Calculated properties

Calculations on mobile electrons in SrB$_{4}$O$_{6}$F$_{2}$ (P$\bar{1}$, #2) with r2SCAN + spin-orbit coupling yield a thermoelectric power at 600 K and a carrier density of 1e+18 cm⁻³ of -528 uV/K, a thermoelectric power at 600 K and a carrier density of 1e+19 cm⁻³ of -332 uV/K and a thermoelectric power at 600 K and a carrier density of 1e+20 cm⁻³ of -151 uV/K.
With HSE06 + spin-orbit coupling, we obtain for hole carriers in AlN (F$\bar{4}$3m, #216) a thermoelectric power at 600 K and a carrier density of 1e+18 cm⁻³ of 811 uV/K, a thermoelectric power at 600 K and a carrier density of 1e+19 cm⁻³ of 613 uV/K, a thermoelectric power at 600 K and a carrier density of 1e+20 cm⁻³ of 415 uV/K and a thermoelectric power at 600 K and a carrier density of 1e+21 cm⁻³ of 221 uV/K.
Calculations on holes in YF3 (P-3c1) with HSE06 + spin-orbit coupling yield a thermoelectric power at 600 K and a carrier density of 1e+18 cm⁻³ of 769 uV/K, a thermoelectric power at 600 K and a carrier density of 1e+19 cm⁻³ of 571 uV/K, a thermoelectric power at 600 K and a carrier density of 1e+20 cm⁻³ of 374 uV/K and a thermoelectric power at 600 K and a carrier density of 1e+21 cm⁻³ of 190 uV/K.
With r2SCAN + spin-orbit coupling, we obtain for hole carriers in TlClO$_{3}$ (R3m, #160) a thermoelectric power at 600 K and a carrier density of 1e+18 cm⁻³ of 844 uV/K, a thermoelectric power at 600 K and a carrier density of 1e+19 cm⁻³ of 645 uV/K, a thermoelectric power at 600 K and a carrier density of 1e+20 cm⁻³ of 447 uV/K and a thermoelectric power at 600 K and a carrier density of 1e+21 cm⁻³ of 249 uV/K.
Calculations on hole carriers in Er$_{2}$O$_{2}$Se (P$\bar{3}$m1, #164) with hybrid DFT (HSE06) yield a thermoelectric power at 600 K and a carrier density of 1e+18 cm⁻³ of 653 uV/K, a thermoelectric power at 600 K and a carrier density of 1e+19 cm⁻³ of 455 uV/K, a thermoelectric power at 600 K and a carrier density of 1e+20 cm⁻³ of 260 uV/K and a thermoelectric power at 600 K and a carrier density of 1e+21 cm⁻³ of 84 uV/K.
With r2SCAN + spin-orbit coupling, we obtain for holes in YPSe2S2 (P-1) a thermoelectric power at 600 K and a carrier density of 1e+18 cm⁻³ of 718 uV/K, a thermoelectric power at 600 K and a carrier density of 1e+19 cm⁻³ of 520 uV/K, a thermoelectric power at 600 K and a carrier density of 1e+20 cm⁻³ of 323 uV/K and a thermoelectric power at 600 K and a carrier density of 1e+21 cm⁻³ of 135 uV/K.
Calculations on hole carriers in InGaTe$_{3}$ (Cc, #9) with r2SCAN + spin-orbit coupling (remark: The undoped crystal's own electrons and holes change the coefficient by 10 μV/K or more up to 10¹⁸ per cm³ at 900 K, and the second set's often at heavier doping and lower temperature too. Those values hang on the gap, and on giving electrons and holes the same relaxation time. r2SCAN usually makes a gap too narrow. HSE06 gives these bands a gap of 1.18 eV) yield a thermoelectric power at 600 K and a carrier density of 1e+18 cm⁻³ of 506 uV/K, a thermoelectric power at 600 K and a carrier density of 1e+19 cm⁻³ of 314 uV/K, a thermoelectric power at 600 K and a carrier density of 1e+20 cm⁻³ of 156 uV/K and a thermoelectric power at 600 K and a carrier density of 1e+21 cm⁻³ of 64 uV/K.
With HSE06 + spin-orbit coupling, we obtain for mobile electrons in ordered Ga$_{0.875}$Al$_{0.125}$P (F$\bar{4}$3m, #216) a thermoelectric power at 600 K and a carrier density of 1e+18 cm⁻³ of -605 uV/K, a thermoelectric power at 600 K and a carrier density of 1e+19 cm⁻³ of -407 uV/K, a thermoelectric power at 600 K and a carrier density of 1e+20 cm⁻³ of -216 uV/K and a thermoelectric power at 600 K and a carrier density of 1e+21 cm⁻³ of -87 uV/K.